Computed values

1. defect chalcopyrite CdAl2Te4 (I-4): r2SCAN+rVV10 (remark: without LO-TO splitting) top zone-centre optical mode 331 cm⁻¹